{"formula": "gaseous Bi(vinyl)2", "case": "name: divinylbismuth", "xc": "ωB97M-V//ωB97X-D3(BJ)", "Bi 6p share of the extra electron's orbital in the relaxed anion [%]": 83, "C 2p share of the extra electron's orbital in the relaxed anion [%]": 16, "root-mean-square radius of the extra electron's orbital in the relaxed anion [Å]": 2.3}
{"formula": "gaseous Bi(SiH3)2", "case": "name: bis(silyl)bismuth", "xc": "ωB97M-V//ωB97X-D3(BJ)", "Bi 6p share of the extra electron's orbital in the relaxed anion [%]": 88, "H 1s share of the extra electron's orbital in the relaxed anion [%]": 7, "root-mean-square radius of the extra electron's orbital in the relaxed anion [Å]": 2.0}
{"formula": "gaseous Bi(vinyl)", "case": "name: vinylbismuth", "xc": "ωB97M-V//ωB97X-D3(BJ)", "Bi 6p share of the extra electron's orbital in the relaxed anion [%]": 90, "C 2p share of the extra electron's orbital in the relaxed anion [%]": 8, "root-mean-square radius of the extra electron's orbital in the relaxed anion [Å]": 2.2}
{"formula": "gaseous BiO", "case": "name: bismuth monoxide", "xc": "ωB97M-V//ωB97X-D3(BJ)", "Bi 6p share of the extra electron's orbital in the relaxed anion [%]": 76, "O 2p share of the extra electron's orbital in the relaxed anion [%]": 21, "root-mean-square radius of the extra electron's orbital in the relaxed anion [Å]": 2.0}
{"formula": "gaseous Bi(SiH3)", "case": "name: (silyl)bismuth", "xc": "ωB97M-V//ωB97X-D3(BJ)", "Bi 6p share of the extra electron's orbital in the relaxed anion [%]": 92, "H 1s share of the extra electron's orbital in the relaxed anion [%]": 4, "root-mean-square radius of the extra electron's orbital in the relaxed anion [Å]": 2.1}
{"formula": "gaseous BiMe2", "case": "name: dimethylbismuth", "xc": "ωB97M-V//ωB97X-D3(BJ)", "Bi 6p share of the extra electron's orbital in the relaxed anion [%]": 95, "root-mean-square radius of the extra electron's orbital in the relaxed anion [Å]": 2.1}